| Compound | Symmetry | System | Theory | Remark | Result |
|---|---|---|---|---|---|
| Cu3Sn | P63/mmc | Cd substituting for Cu, 1 in 18 | r2SCAN+SOC | - | density of states within about 0.4 eV of the Fermi energy 0.241 states/eV per atom |
| monoclinic Ta2NbIn2Se6 | C2 | - | HSE06 | - | density of states within about 0.4 eV of the Fermi energy 0.254 states/eV per atom |
| tetragonal CaCo2B2N | I4/mmm | selenium substitutional on nitrogen (SeN), 1 of 5 replaced | AM05 | - | density of states within about 0.4 eV of the Fermi energy 0.743 states/eV per atom; electron spin polarization in an energy window around E_F -3.69 %; total magnetic moment per cell 0.306 μ_B; max. atomic spin moment m_s 0.075 μ_B |
| cubic Zr3Ir | Pm-3n | - | LDA | - | density of states within about 0.4 eV of the Fermi energy 1.233 states/eV per atom |
| La4Pt3Au | Pmm2 | neutral Au interstitial, 32-atom cell | HSE06 | - | density of states within about 0.4 eV of the Fermi energy 0.605 states/eV per atom |
| tetragonal Ca2Cu4PtGe3 | P-4m2 | neutral missing germanium atom (VGe) (4-fold site), 30-atom supercell | HSE06 | - | density of states within about 0.4 eV of the Fermi energy 0.319 states/eV per atom |
| WS2O | P4/mmm | - | LDA | - | density of states within about 0.4 eV of the Fermi energy 0.317 states/eV per atom |
| hexagonal Y2Co3Ge | P63/mmc | neutral cobalt on the germanium site (CoGe), 36-atom supercell | HSE06 | - | density of states within about 0.4 eV of the Fermi energy 0.339 states/eV per atom; electron spin polarization in an energy window around E_F -3.43 %; total magnetic moment per cell 26.24 μ_B; max. atomic spin moment m_s 2.041 μ_B |
| A15 Nb3Ga | - | - | WC | - | density of states within about 0.4 eV of the Fermi energy 1.295 states/eV per atom |
| monoclinic Zr5N5O2 | C2/m | neutral nitrogen self-interstitial (N_i), 36-atom supercell | optPBE-vdW | - | density of states within about 0.4 eV of the Fermi energy 0.096 states/eV per atom |
| cubic TaAlCo4 | F-43m | - | PBEsol | - | density of states within about 0.4 eV of the Fermi energy 1.282 states/eV per atom |
| D011 nickel trialuminide | - | manganese substitutional on nickel (MnNi), 1 of 8 replaced | PBEsol | - | density of states within about 0.4 eV of the Fermi energy 0.358 states/eV per atom |
| triclinic NiCu7Zn4 | P-1 | neutral missing zinc atom (VZn) (site 2 of 2), 24-atom supercell | LDA | - | density of states within about 0.4 eV of the Fermi energy 0.355 states/eV per atom |
| Ta7GeCo4 | Imma | far pair | HSE06 | doubtful: the average over energy may be far from the value at the Fermi level itself, and can even change the other way | density of states within about 0.4 eV of the Fermi energy 0.625 states/eV per atom |
| monoclinic Ir2Ga9 | Pc | silicon substitutional on gallium (SiGa) (site 4 of 9), 1 of 36 replaced | r2SCAN | - | density of states within about 0.4 eV of the Fermi energy 0.206 states/eV per atom |
| Hf3Nb2Mo3C4 | P3m1 | - | r2SCAN | - | density of states within about 0.4 eV of the Fermi energy 0.675 states/eV per atom |
| SrCo2Ga9 | P6/mmm | - | rVV10 | doubtful | density of states within about 0.4 eV of the Fermi energy 0.257 states/eV per atom |
| HfTa2Si2 | P4/mbm | - | r2SCAN | - | density of states within about 0.4 eV of the Fermi energy 0.260 states/eV per atom; isotropic shear modulus μ (Hill approximation) 133.5 GPa; Young's modulus (Voigt–Reuss–Hill average) 327.8 GPa; elastic constant C11 398.1 GPa; elastic constant C12 91.26 GPa; elastic constant C13 123.0 GPa |
| tetragonal Ba4BiSe2 | I41/amd | sulfur substitutional on selenium (SSe), 1 of 8 replaced | r2SCAN | - | density of states within about 0.4 eV of the Fermi energy 0.646 states/eV per atom |
| monoclinic HfMoPt4Si6 | Pm | neutral interstitial oxygen (O_i), 24-atom supercell | PBEsol | - | density of states within about 0.4 eV of the Fermi energy 0.236 states/eV per atom |
| tetragonal LaYGa2 | P4/mmm | neutral missing lanthanum atom (VLa), 32-atom supercell | r2SCAN | - | density of states within about 0.4 eV of the Fermi energy 0.539 states/eV per atom |
| tetragonal MgHf2Pd9 | P4/mmm | neutral missing palladium atom (VPd) (site 4 of 4), 24-atom supercell | HSE06 | - | density of states within about 0.4 eV of the Fermi energy 0.245 states/eV per atom |
| cubic MoNi5 | F-43m | vanadium substitutional on molybdenum, dopant: V, 12.5% | HSE06 | - | density of states within about 0.4 eV of the Fermi energy 0.592 states/eV per atom |
| tetragonal Ti4TaAl5 | P4/mmm | - | PBEsol | - | density of states within about 0.4 eV of the Fermi energy 0.808 states/eV per atom |
| tetragonal SrScP | P4/nmm | - | HSE06 | - | density of states within about 0.4 eV of the Fermi energy 0.570 states/eV per atom |
| orthorhombic Sc5Ga2Si | Fmmm | niobium substitutional on scandium (NbSc) (11-fold site), 1 of 20 replaced | rev-vdW-DF2 | - | density of states within about 0.4 eV of the Fermi energy 1.105 states/eV per atom |
| tetragonal Ca2RhPdN | P4/mmm | - | HISS | - | density of states within about 0.4 eV of the Fermi energy 0.321 states/eV per atom |
| La2Pd6Sn | P-3 | neutral La interstitial, 27-atom cell | r2SCAN | doubtful: the average over energy may be far from the value at the Fermi level itself, and can even change the other way | density of states within about 0.4 eV of the Fermi energy 0.483 states/eV per atom |
| hexagonal La6CoZn2 | P-62m | gold substitutional on zinc (AuZn), 1 of 6 replaced | r2SCAN | - | density of states within about 0.4 eV of the Fermi energy 1.141 states/eV per atom |
| orthorhombic NbPt2 | Fmmm | - | r2SCAN | - | density of states within about 0.4 eV of the Fermi energy 0.420 states/eV per atom |
| purple gold (AuAl2) | - | copper substitutional on aluminum (CuAl), 1 of 32 replaced | r2SCAN+SOC | doubtful | density of states within about 0.4 eV of the Fermi energy 0.315 states/eV per atom |
| trigonal Zr6IrTe2 | P31m | neutral iridium on the tellurium site (IrTe), 27-atom supercell | HSE06 | - | density of states within about 0.4 eV of the Fermi energy 0.585 states/eV per atom |